[r²SCAN+rVV10] KCl: enthalpy of formation = -2.29 eV/atom [experiment: formation enthalpy = -437 kJ/mol (298 K)]
[r2SCAN] MgIrP (Pnma, No. 62): enthalpy of formation = -0.69 eV/atom
[r2SCAN] LuOCl (P4/nmm, No. 129): enthalpy of formation = -3.32 eV/atom [experiment: LuOCl (phase not stated): formation enthalpy = -227 kcal/mol (298 K)]
[r2SCAN] KNaMoO4 (Cmcm, No. 63): enthalpy of formation = -2.23 eV/atom
[r2SCAN] CaPtF6 (R-3, No. 148): enthalpy of formation = -2.59 eV/atom
[r²SCAN+rVV10] rocksalt YN: enthalpy of formation = -2.04 eV/atom [experiment: formation enthalpy = -71.5 kcal/mol (fcc, 298 K)]
[r2SCAN] YNiP (P63/mmc, No. 194): enthalpy of formation = -1.33 eV/atom
[r2SCAN] Ca2Zr3S8 (R-3m): enthalpy of formation = -1.99 eV/atom
[r2SCAN] DyNiOsSi2 (I-4m2, No. 119): enthalpy of formation = -0.83 eV/atom
[r²SCAN+U] Sr3Fe2O5 (Immm, No. 71): enthalpy of formation = -2.46 eV/atom
[r2SCAN] ZnAl (P4/nmm, No. 129), spin polarisation off: enthalpy of formation = 0.02 eV/atom
[r2SCAN] AuO (C2/m): enthalpy of formation = -0.08 eV/atom
[r2SCAN] ZrIr4PtAl2 (P4/mmm): enthalpy of formation = -0.92 eV/atom
[r²SCAN+rVV10] KLuSnO4 (P21/c, No. 14): enthalpy of formation = -2.63 eV/atom
[r2SCAN] Hg2CrO5 (P-1, No. 2): enthalpy of formation = -1.11 eV/atom
[r2SCAN] TlBi2CuS4 (Cm, No. 8): enthalpy of formation = -0.41 eV/atom
[r2SCAN] schreibersite-type FeNi2P: enthalpy of formation = -0.41 eV/atom
[PBE] CaCo2Ge2 (I4/mmm), no spin: enthalpy of formation = -0.47 eV/atom
[r2SCAN] Ca2MnIrSi2 (P21/m, No. 11): enthalpy of formation = -0.63 eV/atom
[r2SCAN] Nd4Ni2PbSb3 (Pmm2, No. 25): enthalpy of formation = -0.99 eV/atom
[r2SCAN] HgTiTe2 (P63/mmc, No. 194): enthalpy of formation = -0.60 eV/atom
[r²SCAN+rVV10] PbVO3Cl (P21/c): enthalpy of formation = -2.10 eV/atom
[rev-vdW-DF2] Li2PbZn3Cl12 (P-31m): enthalpy of formation = -1.29 eV/atom
[r2SCAN] EuPtSi (P213): enthalpy of formation = -1.14 eV/atom